Simulation summary

a-InZnO (In:Zn = 2:1), O atom (neighbours In at 2.11 Å (which has 6 O), In at 2.11 Å (5 O), In at 2.20 Å (6 O)), defect-free quenched configuration #4, spectral broadening 1 eV, measured ZnO peak used as the energy calibration standard / r2SCAN with a full core hole (remark: such values missed their lab check; a learned potential made the glass) / X-ray absorption onset E_onset at the O K edge (0.25 Mb criterion) 531.59 eV / O K-edge XAS centroid (528–548 eV) 538.10 eV / photon energy of the 1st of 2 absorption maxima at the oxygen K edge 533.4 eV / O K-edge XAS peak position (peak 2 of 2) 537.1 eV
amorphous In-Ga oxide (In:Ga = 1:2), O atom (neighbours Ga at 1.83 Å (which has 4 O), Ga at 1.86 Å (4 O), Ga at 1.94 Å (3 O); 3.0 Å from the defect) at an O vacancy (charge 0; the missing O was bonded to 1 In and 2 Ga; nearest metals Ga at 1.6 Å, Ga at 1.7 Å, In at 2.2 Å, In at 3.3 Å and Ga at 3.5 Å), 1 eV broadening, energy scale calibrated to ZnO's measured peak / r2SCAN with a full core hole (remark: such values missed their lab check; a learned potential made the glass) / X-ray absorption onset E_onset at the O K edge (0.25 Mb criterion) 532.72 eV / O K-edge XAS centroid (528–548 eV) 539.04 eV / photon energy of the 1st of 2 absorption maxima at the oxygen K edge 536.8 eV / O K-edge XAS peak position (peak 2 of 2) 544.1 eV
amorphous In-Zn oxide (In:Zn = 1:2), mean spectrum of 8 random O atoms, defect-free, quenched sample 2, 1 eV broadening, energy scale calibrated to ZnO's measured peak / r2SCAN with a full core hole (remark: such values missed their lab check; a learned potential made the glass) / X-ray absorption onset E_onset at the O K edge (0.25 Mb criterion) 531.79 eV / O K-edge XAS centroid (528–548 eV) 538.42 eV / photon energy of the 1st of 2 absorption maxima at the oxygen K edge 533.7 eV / O K-edge XAS peak position (peak 2 of 2) 537.4 eV
a-InGaO (In:Ga = 1:5), O atom (neighbours Ga at 1.84 Å (which has 4 O), Ga at 1.90 Å (5 O), Ga at 1.98 Å (6 O)), defect-free quenched configuration #1, spectral broadening 1 eV, measured ZnO peak used as the energy calibration standard / r2SCAN with a full core hole (remark: such values missed their lab check; a learned potential made the glass) / X-ray absorption onset E_onset at the O K edge (0.25 Mb criterion) 532.38 eV / O K-edge XAS centroid (528–548 eV) 539.14 eV / photon energy of the 1st of 3 absorption maxima at the oxygen K edge 535.2 eV / O K-edge XAS peak position (peak 2 of 3) 539.6 eV / energy position of peak 3 of 3 in the O K-edge absorption spectrum 541.7 eV
a-InZnO (In:Zn = 5:1), O atom (neighbours Zn at 2.09 Å (which has 4 O), In at 2.11 Å (5 O), Zn at 2.15 Å (5 O), In at 2.17 Å (6 O)), defect-free quenched configuration #3, spectral broadening 1 eV, measured ZnO peak used as the energy calibration standard / r2SCAN with half a core hole (remark: such values missed their lab check; a learned potential made the glass) / X-ray absorption onset E_onset at the O K edge (0.25 Mb criterion) 531.37 eV / O K-edge XAS centroid (528–548 eV) 538.22 eV / photon energy of the 1st of 3 absorption maxima at the oxygen K edge 533.9 eV / O K-edge XAS peak position (peak 2 of 3) 536.7 eV / energy position of peak 3 of 3 in the O K-edge absorption spectrum 539.7 eV
amorphous Ga2O3, mean spectrum of 8 random O atoms, defect-free, quenched sample 5, 1 eV broadening, energy scale calibrated to ZnO's measured peak / r2SCAN with a full core hole (remark: such values missed their lab check; a learned potential made the glass) / X-ray absorption onset E_onset at the O K edge (0.25 Mb criterion) 532.52 eV / O K-edge XAS centroid (528–548 eV) 538.99 eV / photon energy of the 1st of 2 absorption maxima at the oxygen K edge 534.6 eV / O K-edge XAS peak position (peak 2 of 2) 539.8 eV
amorphous Ga-Zn oxide (Ga:Zn = 1:2), O atom (neighbours Ga at 1.85 Å (which has 4 O), Zn at 1.93 Å (4 O), Zn at 1.94 Å (4 O)), defect-free, quenched sample 7, 1 eV broadening, energy scale calibrated to ZnO's measured peak / LAK with a full core hole on r2SCAN geometries (remark: such values missed their lab check; a learned potential made the glass) / X-ray absorption onset E_onset at the O K edge (0.25 Mb criterion) 532.02 eV / O K-edge XAS centroid (528–548 eV) 538.35 eV / photon energy of the 1st of 2 absorption maxima at the oxygen K edge 535.1 eV / O K-edge XAS peak position (peak 2 of 2) 542.3 eV
a-GaZnO (Ga:Zn = 1:5), O atom (neighbours Zn at 1.96 Å (which has 4 O), Zn at 1.97 Å (3 O), Zn at 2.05 Å (4 O), Zn at 2.09 Å (4 O); 2.95 Å from the defect) at an O vacancy (charge 0; the missing O was bonded to 2 Ga and 1 Zn; nearest metals Ga at 1.6 Å, Ga at 1.8 Å, Zn at 2.5 Å, Zn at 3.0 Å and Zn at 3.4 Å), broadening width 1 eV, energies corrected to reproduce the experimental peak in ZnO / LAK with a full core hole on r2SCAN geometries (remark: such values missed their lab check; a learned potential made the glass) / X-ray absorption onset E_onset at the O K edge (0.25 Mb criterion) 531.53 eV / O K-edge XAS centroid (528–548 eV) 538.72 eV / photon energy of the 1st of 4 absorption maxima at the oxygen K edge 533.2 eV / O K-edge XAS peak position (peak 2 of 4) 535.4 eV / energy position of peak 3 of 4 in the O K-edge absorption spectrum 538.9 eV / oxygen K-edge absorption peak energy (4th of 4 peaks) 544.3 eV